## monoclinic CdPbSrO₂Cl₂ (space group Cm, monoclinic), point defect Pb_Cd⁰, 28-atom simulation cell, with respect to the elemental phases
PBEsol results
defect formation enthalpy ΔH_f: 0.72 eV

## trigonal palladium aluminum germanide (PdAl₆Ge₂) (space group P31m, trigonal), point defect V_Ge⁰, 27-atom simulation cell, with respect to the elemental phases
optB88-vdW results
remark: doubtful: it includes the strain energy of another functional's geometry
defect formation enthalpy ΔH_f: 0.02 eV

## RbScIn2Cl6 (space group R3), neutral Rb vacancy, 40-atom cell, from the pure elements
LDA results
remark: doubtful: it includes the strain energy of another functional's geometry
defect formation enthalpy ΔH_f: 3.72 eV

## ZnGaBi (space group F-43m), neutral Zn-on-Bi antisite, 24-atom cell, from the pure elements
r²SCAN results
remark: doubtful
defect formation enthalpy ΔH_f: 0.34 eV

## monoclinic Ga₅InAs₅Sb (space group Pm, monoclinic), point defect V_Ga⁰ (site 2 of 5), 24-atom simulation cell, with respect to the elemental phases
r²SCAN results
remark: doubtful
defect formation enthalpy ΔH_f: 3.41 eV

## monoclinic BaAg₆In₆ intermetallic (space group C2/m, monoclinic), point defect Ba_In⁰ (site 3 of 3), 26-atom simulation cell, with respect to the elemental phases
PBEsol results
defect formation enthalpy ΔH_f: 0.90 eV

## tetragonal Cr₂Rh₃ intermetallic (space group I4/mmm, tetragonal), point defect Oᵢ⁰, 25-atom host supercell, Cr-rich regime
HSE06 results
remark: doubtful: it includes the strain energy of another functional's geometry
defect formation enthalpy ΔH_f: -1.38 eV

## monoclinic Zn₄Hg₂SeTe₅ (space group Cm, monoclinic), point defect V_Zn⁰ (site 3 of 4), 36-atom simulation cell, with respect to the elemental phases
PBEsol results
defect formation enthalpy ΔH_f: 2.04 eV

## cubic ScZrIrAg intermetallic (space group F4̄3m, cubic), point defect Ag_Zr⁰, 32-atom simulation cell, with respect to the elemental phases
optB88-vdW results
remark: doubtful: it includes the strain energy of another functional's geometry
defect formation enthalpy ΔH_f: 0.50 eV

## tetragonal Sr₂PtZn₃Ga₄ intermetallic (space group P4̄m2, tetragonal), point defect V_Ga⁰ (site 1 of 3), 30-atom simulation cell, with respect to the elemental phases
PET-OMat-S (machine-learned potential) results
defect formation enthalpy ΔH_f: 0.94 eV

## trigonal scandium gallium aluminum nitride (Sc₃GaAl₂N₆) (space group P3̄m1, trigonal), point defect Al_Ga⁰, 48-atom simulation cell, with respect to the elemental phases
HSE06 results
remark: doubtful: it includes the strain energy of another functional's geometry
defect formation enthalpy ΔH_f: -2.31 eV

## tetragonal strontium copper silicide (SrCuSi₃) (space group I4mm, tetragonal), point defect V_Si⁰ (4-fold site), 25-atom simulation cell, with respect to the elemental phases
HSE06 results
remark: doubtful: it includes the strain energy of another functional's geometry
defect formation enthalpy ΔH_f: 0.72 eV

## ZrPd6Zn (space group P4/mmm), neutral Pd-on-Zn antisite, 32-atom cell, from the pure elements
PBEsol results
defect formation enthalpy ΔH_f: 1.30 eV

## tetragonal barium copper gold oxide (Ba₂CuAuO₄) (space group P4/mmm, tetragonal), point defect Cuᵢ⁰, 32-atom simulation cell, with respect to the elemental phases
r²SCAN results
defect formation enthalpy ΔH_f: -0.45 eV

## monoclinic Al₆NP₄As (space group Pm, monoclinic), point defect V_P⁰ (site 1 of 4), 24-atom simulation cell, with respect to the elemental phases
PBEsol results
defect formation enthalpy ΔH_f: 3.01 eV

## trigonal palladium nickel telluride (Pd₂NiTe₆) (space group P3̄1m, trigonal), point defect V_Pd⁰, 27-atom simulation cell, with respect to the elemental phases
LDA results
remark: doubtful: it includes the strain energy of another functional's geometry
defect formation enthalpy ΔH_f: 1.73 eV